Simulation summary

formula & space group & case & functional & remark & result \\
\hline
wurtzite GaN & P63mc & Ge on N's site, charge +2, spin 3/2, about C3v symmetry & DD-PBE0 on HSE06 geometries & - & net spin on all the Ga atoms 0.59 electrons; net spin on all the Ge atoms 1.26 electrons; net spin on all the N atoms 1.15 electrons \\
ZnGaInO₄ & P2/m, monoclinic & Ga–O defect pair (Ga_Zn–Oᵢ), row-wise ordering of Ga and Zn, pseudo-C1 defect with charge q = 0 and electron spin S = 1/2 & DD-PBE0 on HSE06 geometries & this charge is never the stable one & net spin on all the Ga atoms -0.01 electrons; net spin on all the In atoms 0.00 electrons; net spin on all the O atoms 1.00 electrons; net spin on all the Zn atoms 0.01 electrons \\
α-quartz SiO₂ & P3₂21, trigonal & Ga–P defect pair (Ga_Si–P_Si), -1 charge state, S = 1/2, symmetry close to C1 & DD-PBE0 on HSE06 geometries & this charge is never the stable one & net spin on all the Ga atoms 0.00 electrons; net spin on all the O atoms 0.46 electrons; net spin on all the P atoms 0.54 electrons; net spin on all the Si atoms 0.01 electrons \\
beta-Ga₂O₃ & C2/m, monoclinic & P on the O site (P_O), defect charge +2, S = 1/2, O position (3 × Ga, d_avg = 1.91 Å), ~C1 point symmetry & HSE06 & this charge is never the stable one & net spin on all the Ga atoms 0.09 electrons; net spin on all the O atoms 0.32 electrons; net spin on all the P atoms 0.59 electrons \\
Si & - & Ga–Sn defect pair (Ga_Si–Sn_Si), 0 charge state, S = 1/2, near-C3v symmetry & HSE06 & probably depends on the cell's size & net spin on all the Ga atoms 0.14 electrons; net spin on all the Si atoms 0.67 electrons; net spin on all the Sn atoms 0.19 electrons \\
GaP & - & P self-interstitial (Pᵢ), 0 charge state, S = 1/2, symmetry close to Cs & PBEsol on HSE06 geometries & - & net spin on all the Ga atoms 0.17 electrons; net spin on all the P atoms 0.83 electrons \\